1. ZnCd3Se4 (P-43m): PET-OMAD-S+D3(BJ) (machine-learned potential) ΔE_mix vs. F-43m ZnSe and F-43m CdSe 6.692 meV per atom
2. CdSe2Zn (P-4m2): LDA (remark: doubtful: it includes the strain energy of another functional's geometry) ΔE_mix vs. F-43m ZnSe and F-43m CdSe 12.83 meV per atom